{"compound": "Ti_n (n = 5) on bare rutile-phase TiO2(110)", "system": "lowest-energy isomer identified, without surface reaction", "method": "r2SCAN+rVV10", "remark": "this method missed its lab check; the intact adatom is only metastable; a larger cell may hold a lower, longer shape; rests on an intact structure that is metastable against reacting with the surface; depends on the slab's thickness", "energy to detach one atom as an isolated adatom [eV]": -0.74}
{"compound": "Cu_3 cluster on the clean InP(110) surface", "system": "lowest-energy isomer identified, without surface reaction", "method": "r2SCAN+rVV10", "remark": "this method missed its lab check; an atom lies within the surface; may include a change of the surface itself; includes the cost of raising sunken adatoms to the surface; includes a change of depth between the clusters; the intact adatom is only metastable; rests on an intact structure that is metastable against reacting with the surface; the flat form isn't level", "energy to detach one atom as an isolated adatom [eV]": 0.34}
{"compound": "Zn 4-mer on clean Si(100) reconstructed p(2×2) with buckled dimers", "system": "lowest-energy isomer identified, without surface reaction", "method": "rev-vdW-DF2", "remark": "the same calculation in r2SCAN+rVV10 missed its lab check; may include a change of the surface itself", "energy to detach one atom as an isolated adatom [eV]": 0.15}
{"compound": "a 3-atom Nb cluster on monolayer MoSe2", "system": "lowest form found, unreacted with the surface", "method": "rev-vdW-DF2", "remark": "the same calculation in r2SCAN+rVV10 missed its lab check; rests on an intact structure that is metastable against reacting with the surface; the program warned about an electronic state", "energy to detach one atom as an isolated adatom [eV]": 3.34}
{"compound": "Mn_n cluster (n = 4) adsorbed on a 1T-phase PtSe2 monolayer", "system": "lowest-energy isomer identified, without surface reaction", "method": "r2SCAN+rVV10", "remark": "this method missed its lab check; rests on an intact structure that is metastable against reacting with the surface; its magnetic state differs between methods", "energy to detach one atom as an isolated adatom [eV]": 1.19, "binding energy per atom against free atoms (positive if bound) [eV]": 2.03, "energy to split into adsorbed clusters of 2 and 2 atoms [eV]": -0.57}
{"compound": "Mn 3-atom cluster on α-cristobalite SiO2(101) with 4.9 F per square nanometre", "system": "lowest-energy isomer identified, without surface reaction", "method": "DFT (PBEsol)", "remark": "the same calculation in r2SCAN+rVV10 missed its lab check; rests on an intact structure that is metastable against reacting with the surface", "energy to detach one atom as an isolated adatom [eV]": 2.16}
{"compound": "a 3-atom Ni cluster on θ-TaN(0001), with a full layer of NH in the places of the next N", "system": "lowest form found, unreacted with the surface", "method": "r2SCAN+rVV10", "remark": "this method missed its lab check; a much lower form counts as reacted only by a slightly stretched bond; rests on an intact structure that is metastable against reacting with the surface; the program warned about an electronic state; the slab's magnetism may be an artefact; an idealized termination", "energy to detach one atom as an isolated adatom [eV]": 2.00}